r2SCAN+rVV10 predicts that Si₃N₄(101̄0) (β phase, clean surface + 3.0 adsorbed HF per nm²) (1.32 nm^2 surface supercell) (remark: a rebuilt layer, which a real surface needn't reach) has a number of broken back bonds per cell of 3.
r2SCAN+rVV10 predicts that Al(111) + 10.9 N/nm² (adsorbed on the bare surface) (0.83 nm^2 surface supercell) (remark: a rebuilt layer, which a real surface needn't reach) has a number of broken back bonds per cell of 9.